First-principles data

Crystal	Space group	Method	Computed band gap [eV]	measured
Na2TlCu2Cl6	P-1	r²SCAN+rVV10	0.00	-
monoclinic Ru₄Mn₂BaO₁₁	No. 15	DFT-HSE06	0.42	-
Sr2PdCu	P21/m	DFT-r2SCAN	0.00	-
monoclinic NiTa₂Te₆	No. 12	DFT-HSE06	0.00	-
triclinic CoAg₃Br₂Cl₆	No. 2	r²SCAN+U	0.00	-
monoclinic chromium trioxide (CrO₃)	No. 15	DFT-HSE06	3.77	CrO3 (Ama2): optical gap = 2.0 eV
monoclinic TiCdCsCl₆	No. 5	r²SCAN+U+rVV10	1.87	-
tetragonal PtPdNiFe	No. 119	DFT-HSE06	0.00	-
monoclinic Tl₂Te₂Se₃	No. 12	DFT-HSE06	0.00	-
USb2	P4/nmm	DFT-HSE06	0.00	band gap = 0 eV (a metal, no gap)
cubic SnMgSrBa	No. 216	DFT-HSE06	0.00	-
tetragonal TaHf₅Si₄	No. 83	DFT-r2SCAN	0.00	-